DFT results

Q: What does r2SCAN meta-GGA give for P_Ga substitutional defect at a 90° Shockley partial with As core in GaAs (space group F-43m, #216) (Burgers vector 1/6⟨112⟩, line along ⟨110⟩, glide plane (111), core structure: glide set, with the double-period reconstruction, one defect per 16.0 Å of line) (remark: not checked against measurements; includes the potential of a charged line, which depends on the cell)?
A: The 0/-1 charge-state transition energy at the dislocation core, referenced to the bulk valence band edge is 0.35 eV and the -1/-2 charge-state transition energy at the dislocation core, referenced to the bulk valence band edge is 0.52 eV.